[PBEsol on HSE06 geometries] diamond-cubic germanium, interstitial Ti atom (Ti_i), +1 charge state, total spin 3/2, roughly tetrahedral (Td) symmetry, at the experimental lattice: net spin on all the Ge atoms = 1.52 electrons, net spin on all the Ti atoms = 1.48 electrons
[PBEsol on HSE06 geometries] monoclinic ZrO2 in P21/c, Ge on Zr's site next to Y on Zr's site, charge 0, spin 1/2, about C1 symmetry (remark: a lower, rearranged state exists): net spin on all the Ge atoms = 0.00 electrons, net spin on all the O atoms = 1.01 electrons, net spin on all the Y atoms = 0.01 electrons, net spin on all the Zr atoms = -0.02 electrons
[PBEsol on HSE06 geometries] zinc-blende Si0.5Ge0.5, Ni substituting for Si (NiSi), chemically ordered alloy, defect charge +1, spin state S = 1/2, approximate point group C3v (remark: sensitive to the k-mesh): net spin on all the Ge atoms = 0.41 electrons, net spin on all the Ni atoms = 0.30 electrons, net spin on all the Si atoms = 0.29 electrons
[HSE06 hybrid DFT] alpha-quartz GeO2 in P3121, N on O's site next to Y on Ge's site, charge +1, spin 1/2, about C1 symmetry (remark: a lower, rearranged state exists): net spin on all the Ge atoms = 0.00 electrons, net spin on all the N atoms = 0.69 electrons, net spin on all the O atoms = 0.31 electrons, net spin on all the Y atoms = 0.01 electrons